Simulation summary

At the WC level, Ag₂BaSb₂Se₆Sr in Pm, monoclinic (remark: doubtful: it includes the strain energy of another functional's geometry) shows a ΔE_mix vs. P21/m BaAgSbSe₃ and P21/m SrAgSbSe₃ of 3.396 meV/atom.